Computed values

[r2SCAN-D4//rev-vdW-DF2] solid Ga(C19H36N3)Cl2 (C19H36N3 has SMILES CC(C)N(C(=NC1CCCCC1)[N-]C1CCCCC1)C(C)C), molecular solid, C2/c, 2 f.u. per primitive cell, assumed isostructural with the aluminum analogue (remark: the same calculation in rev-vdW-DF2 missed its lab check on differences between like compounds): electronic energy change on sublimation (no vibrational terms) = 142.2 kJ mol⁻¹, estimated sublimation enthalpy ΔH_sub at 298 K (static ΔE_sub − 2RT) = 137.3 kJ mol⁻¹, static sublimation energy (D4 dispersion term only) = 85.1 kJ mol⁻¹
[r2SCAN-D4//rev-vdW-DF2] solid Hf(C6H6NO)2(OiPr)2 (C6H6NO has SMILES Cc1cccc([O-])n1), molecular solid, P21/c, 8 f.u. per primitive cell, assumed isostructural with the titanium analogue (remark: the same calculation in rev-vdW-DF2 missed its lab check on differences between like compounds): electronic energy change on sublimation (no vibrational terms) = 122.1 kJ mol⁻¹, estimated sublimation enthalpy ΔH_sub at 298 K (static ΔE_sub − 2RT) = 117.2 kJ mol⁻¹, static sublimation energy (D4 dispersion term only) = 77.1 kJ mol⁻¹
[r2SCAN-D4//rev-vdW-DF2] the sublimation Ca2(C9H21N2O)2(hmds)2(s) → Ca2(C9H21N2O)2(hmds)2(g) (C9H21N2O has SMILES CCC([O-])(CN(C)C)CN(C)C), molecular crystal, space group Pbca, 4 formula units per primitive cell, hypothetical packing copied from the Sr analogue (remark: the same calculation in rev-vdW-DF2 missed its lab check on differences between like compounds): electronic energy change on sublimation (no vibrational terms) = 172.8 kJ mol⁻¹, estimated sublimation enthalpy ΔH_sub at 298 K (static ΔE_sub − 2RT) = 167.8 kJ mol⁻¹, static sublimation energy (D4 dispersion term only) = 124.4 kJ mol⁻¹
[rev-vdW-DF2] sublimation Zr2(C7H17N2O)2(OiPr)6(s) → Zr2(C7H17N2O)2(OiPr)6(g) (C7H17N2O has SMILES CN(C)CC([O-])CN(C)C), molecular crystal in C2/c with Z = 4 in the primitive cell, ordered approximant of a disordered structure (remark: this method missed its lab check on differences between like compounds; this functional's sublimation energies depend on the pseudopotentials): electronic energy change on sublimation (no vibrational terms) = 188.6 kJ mol⁻¹, estimated sublimation enthalpy ΔH_sub at 298 K (static ΔE_sub − 2RT) = 183.7 kJ mol⁻¹, negative of the intermolecular lattice energy = 195.4 kJ mol⁻¹, energy of the gas-phase optimised molecule relative to the isolated molecule in its crystal conformation = -6.8 kJ mol⁻¹